compound; space group; system; method; remark; formation energy [eV]
Sc3Pd2Zn3; P-62m, #189; neutral Pd interstitial, 24-atom supercell, referenced to the pure elements; HSE06; doubtful: it includes the strain energy of another functional's geometry; -1.58
scandium vanadate (ScVO4); P2/c, #13; neutral vacancy on the vanadium sublattice, 48-atom supercell, referenced to the pure elements; mBEEF; doubtful: it includes the strain energy of another functional's geometry; 14.90
SrCa2TeO6; R-3, #148; neutral Sr-on-Ca antisite, 40-atom supercell, referenced to the pure elements; PET-OMat-S (machine-learned potential); -; 0.10
Pd14AuBi; P4/mmm, #123; neutral vacancy on the Pd sublattice (site 2 of 5), 32-atom supercell, referenced to the pure elements; PET-OMat-S (machine-learned potential); -; 1.27
TiWB2; Amm2, #38; neutral vacancy on the B sublattice (site 1 of 2), 28-atom supercell, referenced to the pure elements; SevenNet-0 (machine-learned potential); -; 1.82
SrMg2N2; P4mm, #99; neutral N interstitial, 30-atom supercell, referenced to the pure elements; r²SCAN; -; 0.68
Sr4RuFe3O12; P4/mmm, #123; neutral O interstitial, 40-atom supercell, referenced to the pure elements; r²SCAN; doubtful; 4.57
Sr3NbTi2O9; Cmmm, #65; neutral vacancy on the O sublattice (site 4 of 4), 30-atom supercell, referenced to the pure elements; mBEEF; doubtful: it includes the strain energy of another functional's geometry; 6.61
PtSe2Br2; -; neutral Se vacancy in a sheet, 20-atom cell, from the pure elements; r²SCAN; -; 2.13
SiSn; P2/m; neutral Si-on-Sn antisite (next to 4 Sn), 24-atom cell, Sn-rich; vdW-DF2; doubtful: it includes the strain energy of another functional's geometry; -1.28
Y4ZrN5; I4/m, #87; neutral Zr-on-Y antisite, 30-atom supercell, referenced to the pure elements; MS-PBEl; doubtful: it includes the strain energy of another functional's geometry; 0.14
Au7AgIn6Sn2; Pmm2, #25; neutral Ag-on-Sn antisite (next to 2 Ag and 5 Au), 32-atom supercell, referenced to the pure elements; PET-OMat-S (machine-learned potential); doubtful; 0.43
InGa6AlSb8; P1; neutral In-on-Sb antisite (site 5 of 8), 32-atom cell, from the pure elements; WC; doubtful: it includes the strain energy of another functional's geometry; 1.24
ordered Ga0.5Al0.5Sb; R3m, #160; neutral vacancy on the Sb sublattice (next to 4 Al), 32-atom supercell, referenced to the pure elements; GGA-PBEsol; -; 3.20
SrCaNI; R3m; neutral Sr vacancy, 28-atom cell, from the pure elements; r2SCAN+rVV10; -; 4.68
MnRuCoSn; F-43m, #216; neutral Ru-on-Co antisite, 32-atom supercell, referenced to the pure elements; PET-OMat-S (machine-learned potential); -; -0.11